[r2SCAN] orthorhombic Cs2IO4(O2) (space group Cmmm): maximum magnetic moment on an individual atom = 0.47 Bohr magnetons, magnetisation μ_0M = 0.10 T, unsigned degree of spin polarisation at E_F = 63 %, energy by which FM order is favored over the best competing order = 10 meV per magnetic atom
[r²SCAN+rVV10] orthorhombic SbTeBr (space group Pnma): net spin moment = 0.00 μB/atom
[r2SCAN] trigonal LiCrS2 (space group P-3m1): volumetric mass density = 3.25 g/cm3, decomposition energy ΔE_d (compound minus competing phases) = -79 meV/atom, crystal binding energy relative to isolated atoms = 4.04 eV atom⁻¹; vs experimental value: density = 3.26 g/cm³ (ordered NiAs type, X-ray density, X-ray diffraction)
[r²SCAN+rVV10] tetragonal KTl4Te3 (space group I4/mcm): volumetric mass density = 7.88 g/cm3, crystal binding energy relative to isolated atoms = 2.70 eV atom⁻¹, density of states at the Fermi level = 0.643 per eV per atom
[r2SCAN] NbFe6Ge6 (space group P6/mmm): formation enthalpy = -0.11 eV atom⁻¹
[r2SCAN] cubic VCo2Zn (space group Fm-3m): average volume per atom = 11.7 Å³/atom
[a learned potential, which relaxed it where DFT didn't] orthorhombic Rb4Gd4Te3S5 (space group Pmm2): MLIP-relaxed volume = 31.72 Å³/atom, MLIP formation energy of the MLIP-relaxed structure = -1.890 eV atom⁻¹, MLIP E_hull (MLIP-relaxed structure) = 28 meV/atom
[r2SCAN] tetragonal Li5Hg2As3Se12 (space group P-4): QTAIM atomic charge q(Se) = -0.61 e
[r2SCAN] CeFe8Si4 (space group I4/mmm): average volume per atom = 13.0 Å³/atom
[r2SCAN] hexagonal NaYSn (space group P63/mmc): average volume per atom = 26.9 Å³/atom
[r²SCAN+U] monoclinic CrVO3 (space group P2/c): average volume per atom = 9.9 Å³/atom
[r²SCAN+U+rVV10] rhombohedral LiTiCl3 (space group R32): calculated direct band gap = 1.89 eV